{"compound": "a-InGaZnO₄ at a low density of 5.53 g/cm³", "system": "O atom (neighbours Ga at 1.85 Å (which has 4 O), Ga at 1.90 Å (4 O), In at 2.16 Å (6 O)), quenched, defect-free, sample ID 2, 1 eV broadening applied, energy calibrant: measured ZnO peak", "method": "LAK with a full core hole on r2SCAN geometries", "remark": "not checked against measurements; a learned potential made the glass", "X-ray absorption cross-section σ at O K-edge peak 1 of 2 [Mb]": 1.40, "O K-edge absorption cross section at the 2nd of 2 peaks [Mb]": 0.41}
{"compound": "amorphous In-Ga-Zn oxide (In:Ga:Zn = 4:1:1)", "system": "Ga atom (with a share of the trapped electrons; neighbours O at 1.90, 1.92 and 1.97 Å; nearest metal Ga at 2.80 Å; 1.55 Å from the defect) at an O vacancy (charge 0; the missing O was bonded to 2 In and 2 Ga; nearest metals Ga at 1.5 Å, Ga at 1.7 Å, In at 2.3 Å, In at 2.4 Å and Ga at 3.4 Å)", "method": "LAK on r2SCAN geometries", "remark": "such values missed their lab check; a learned potential made the glass; the structure isn't a minimum in HSE06", "⁷¹Ga quadrupole coupling constant (C_Q) [MHz]": 16.6, "asymmetry parameter of the nuclear quadrupole interaction": 0.36}
{"compound": "slab of hexagonal wurtzite AlN(0001) in contact on both sides with the (0001) surface of short-circuited ruthenium electrodes", "system": "8 cation planes thick, hcp Ru strained to fit the film, abrupt single-domain model", "method": "self-consistent HSE06 on r2SCAN+rVV10 geometries", "remark": "not checked against measurements; sensitive to the k-mesh; a hybrid is unreliable in the metal", "out-of-plane electric field E_z inside the film (negative if antiparallel to P) [MV/cm]": 0.2}
{"compound": "clean silicon (001) surface with a 2×1 reconstruction", "system": "reaction SiHCl3(g) → SiCl3* + H* (dissociative adsorption) at the two atoms of one dimer (bare Si and bare Si), A = 2.36 nm² per surface cell", "method": "HSE06-D3(BJ)//r2SCAN+rVV10", "remark": "r2SCAN+rVV10 missed its lab check on barriers", "E_a from the adsorbed state [eV]": 0.30, "E_TS relative to separated reactants [eV]": -0.24, "E_a,rev [eV]": 2.41, "overall reaction barrier, maximum energy rise from any state to a subsequent state [eV]": 0.30}